First-principles data

Calculations on an O atom (bonded to 4 In at 2.16 to 2.27 Å) in amorphous In-Ga-O with In:Ga = 1:1 (sample 8, generated by quenching, no defect introduced) with r2SCAN with semicore states (remark: such values missed their lab check; a learned potential made the glass) yield a C_Q(¹⁷O) of 2.68 MHz. With HSE06 on r2SCAN geometries, we obtain for an O atom (bonded to 4 In; 2.52 Å from the defect) at interstitial H (charge -1; as H on metal; nearest metals In at 1.8 Å, Ga at 2.3 Å, In at 2.9 Å, In at 2.9 Å and In at 3.7 Å) in amorphous InGaZnO_x (In/Ga/Zn molar ratio 10/1/1) (remark: such values missed their lab check; a learned potential made the glass; usually not the lowest form at this charge; the sign means little, as η is near 1) a C_Q(¹⁷O) of -3.75 MHz. With DFT-r2SCAN, we obtain for an O atom (bonded to 3 Ga; 2.82 Å from the defect) at an O vacancy with one H 3.9 Å away (charge -1; as H on metal; the missing O was bonded to 2 Ga and 2 Zn; the metals nearest to the vacant site are Ga at 1.4 Å, Ga at 1.7 Å, Ga at 2.1 Å, Ga at 3.0 Å and Ga at 3.6 Å) in amorphous Ga-Zn-O with Ga:Zn = 5:1 (remark: such values missed their lab check; a learned potential made the glass; metals trap two of the electrons) a C_Q(¹⁷O) of 6.42 MHz and an electric-field-gradient (EFG) asymmetry η of 0.76. With LAK on r2SCAN geometries, we obtain for an O atom (bonded to 3 Ga; 2.56 Å from the defect) at an O vacancy holding one H (charge +1; as H on metal; the missing O was bonded to 3 Ga; nearest metals Ga at 1.9 Å, Ga at 2.0 Å, Ga at 2.4 Å, Ga at 2.8 Å and Ga at 3.6 Å) in amorphous Ga2O3 (remark: such values missed their lab check; a learned potential made the glass) a C_Q(¹⁷O) of 6.04 MHz. With DFT-r2SCAN, we obtain for an O atom (bonded to 3 In; 1.72 Å from the defect) at interstitial H (charge +1; as a hydroxyl; nearest metals In at 2.3 Å, In at 2.6 Å, In at 2.7 Å, In at 2.9 Å and In at 3.3 Å) in amorphous InGaZnO_x (In/Ga/Zn molar ratio 3/1/1) (remark: such values missed their lab check; a learned potential made the glass; includes a lasting rearrangement of the glass) a C_Q(¹⁷O) of 4.07 MHz and an electric-field-gradient (EFG) asymmetry η of 0.63. With LAK on r2SCAN geometries, we obtain for an O atom (bonded to 1 In and 2 Ga; 2.81 Å from the defect) at an O vacancy with one H 3.0 Å away (charge -1; as H on metal; the missing O was bonded to 3 Ga; the metals nearest to the vacant site are Ga at 1.4 Å, Ga at 1.7 Å, Ga at 2.2 Å, Ga at 3.5 Å and Ga at 3.5 Å) in amorphous In-Ga-O with In:Ga = 1:5 (remark: such values missed their lab check; a learned potential made the glass; metals trap two of the electrons, and in HSE06 such forms are almost never as stable as charge +1; includes a lasting rearrangement of the glass) a C_Q(¹⁷O) of 5.19 MHz. With LAK on r2SCAN geometries, we obtain for an O atom (bonded to 2 In and 1 Zn; 3.06 Å from the defect) at an O vacancy holding one H (charge +1; as H on metal; the missing O was bonded to 3 In; nearest metals In at 2.0 Å, In at 2.1 Å, In at 2.4 Å, Ga at 3.1 Å and Zn at 3.3 Å) in amorphous InGaZnO_x (In/Ga/Zn molar ratio 2/3/1) (remark: such values missed their lab check; a learned potential made the glass) a C_Q(¹⁷O) of 5.31 MHz. With HSE06 on r2SCAN geometries, we obtain for an O atom (bonded to 3 In and 1 Ga; 3.62 Å from the defect) at interstitial H (charge +1; as a hydroxyl; nearest metals Ga at 2.3 Å, In at 2.7 Å, In at 2.7 Å, In at 2.9 Å and In at 2.9 Å) in amorphous InGaZnO_x (In/Ga/Zn molar ratio 3/1/2) (remark: such values missed their lab check; a learned potential made the glass; includes a lasting rearrangement of the glass) a C_Q(¹⁷O) of 1.77 MHz. With LAK on r2SCAN geometries, we obtain for an O atom (bonded to 4 Zn; 3.26 Å from the defect) at interstitial H (charge -1; as H on metal; nearest metals Zn at 1.6 Å, Zn at 1.7 Å, Zn at 2.5 Å, Zn at 3.0 Å and Ga at 3.0 Å) in amorphous Ga-Zn-O with Ga:Zn = 1:5 (remark: such values missed their lab check; a learned potential made the glass; usually not the lowest form at this charge; includes a lasting rearrangement of the glass; the sign means little, as η is near 1) a C_Q(¹⁷O) of 1.91 MHz. Calculations on an O atom (bonded to 2 In and 2 Zn at 2.00 to 2.23 Å) in amorphous In-Zn-O with In:Zn = 1:1 (sample 6, generated by quenching, no defect introduced) with r2SCAN with semicore states (remark: such values missed their lab check; a learned potential made the glass) yield a C_Q(¹⁷O) of -1.50 MHz. Calculations on an O atom (bonded to 3 In and 1 Zn; 3.46 Å from the defect) at an O vacancy (charge +2; the missing O was bonded to 1 In and 3 Zn; nearest metals Zn at 1.8 Å, Zn at 2.0 Å, In at 2.7 Å, Zn at 2.7 Å and In at 3.3 Å) in amorphous In-Zn-O with In:Zn = 2:1 with DFT-r2SCAN (remark: such values missed their lab check; a learned potential made the glass) yield a C_Q(¹⁷O) of -3.40 MHz and an electric-field-gradient (EFG) asymmetry η of 0.56. Calculations on an O atom (bonded to 1 Ga and 2 Zn; 3.39 Å from the defect) at interstitial H (charge -1; as H on metal; nearest metals Zn at 1.7 Å, Zn at 1.8 Å, Zn at 1.9 Å, Zn at 2.6 Å and Zn at 3.3 Å) in amorphous Ga-Zn-O with Ga:Zn = 1:2 with LAK on r2SCAN geometries (remark: such values missed their lab check; a learned potential made the glass; usually not the lowest form at this charge) yield a C_Q(¹⁷O) of 3.76 MHz. Calculations on an O atom (bonded to 1 Ga and 2 Zn; 3.50 Å from the defect) at an O vacancy (charge +2; the missing O was bonded to 1 Ga and 3 Zn; nearest metals Zn at 2.0 Å, Zn at 2.5 Å, Zn at 2.8 Å, Zn at 2.8 Å and Ga at 3.0 Å) in amorphous InGaZnO_x (In/Ga/Zn molar ratio 1/3/6) with HSE06 on r2SCAN geometries (remark: such values missed their lab check; a learned potential made the glass; includes a lasting rearrangement of the glass) yield a C_Q(¹⁷O) of 5.97 MHz. With LAK on r2SCAN geometries, we obtain for an O atom (bonded to 4 In; 3.70 Å from the defect) at an O vacancy holding two H (charge 0; as two H on metals; the missing O was bonded to 3 In; nearest metals In at 2.0 Å, In at 2.1 Å, In at 2.2 Å, In at 3.3 Å and Zn at 3.3 Å) in amorphous In-Zn-O with In:Zn = 5:1 (remark: such values missed their lab check; a learned potential made the glass) a C_Q(¹⁷O) of 2.00 MHz. Calculations on an O atom (bonded to 2 In and 2 Zn; 3.70 Å from the defect) at an O vacancy (charge +2; the missing O was bonded to 1 In and 2 Zn; nearest metals Zn at 2.0 Å, In at 2.2 Å, Zn at 2.4 Å, Ga at 2.7 Å and Ga at 2.7 Å) in amorphous InGaZnO₄ with DFT-r2SCAN (remark: such values missed their lab check; a learned potential made the glass) yield a C_Q(¹⁷O) of 4.00 MHz and an electric-field-gradient (EFG) asymmetry η of 0.56. With LAK on r2SCAN geometries, we obtain for an O atom (bonded to 4 In at 2.15 to 2.37 Å) in amorphous In-Ga-O with In:Ga = 3:1 (sample 6, generated by quenching, no defect introduced) (remark: such values missed their lab check; a learned potential made the glass) a C_Q(¹⁷O) of -2.17 MHz.